{"compound": "low-density a-InGaZnO₄ (ρ = 5.53 g/cm³)", "system": "O atom (bonded to 3 Ga; 2.45 Å from the defect) at an O vacancy (charge +2; the missing O was bonded to 3 Ga and 1 Zn; nearest metals Ga at 2.1 Å, Zn at 2.3 Å, Ga at 2.4 Å, Ga at 2.4 Å and Ga at 3.1 Å)", "method": "DFT (r2SCAN)", "remark": "not checked against measurements; a learned potential made the glass; without the cell's charged background, about 0.2 eV higher per unit of positive charge; with the core hole its sign may differ", "O 1s XPS binding energy shift (initial-state approximation) referenced to the mean of all O sites in the defect-free film [eV]": 0.73, "defect-induced initial-state shift in the O 1s binding energy of the same atom [eV]": 0.56}